Calculated properties

Compound	Symmetry	Functional	Result
Mo₄NH₂	Pbam, No. 55	r²SCAN	magnetic moment 0.00 μ_B/atom
Ni3AgAs3	P2/m	r2SCAN+rVV10	volume 14.6 Å3/atom